First-principles data

CuPt2Fe (space group P4/mmm) | DFT-r2SCAN | incompressibility: 221 GPa
La2Ir3PtSi4 (space group P-4m2) | DFT-r2SCAN | incompressibility: 173 GPa
Al3IrRh2Zr3 (space group P-62m) | DFT-r2SCAN | incompressibility: 164 GPa
Al3PtLa2CaGe2 (space group Amm2) | DFT-r2SCAN | incompressibility: 75 GPa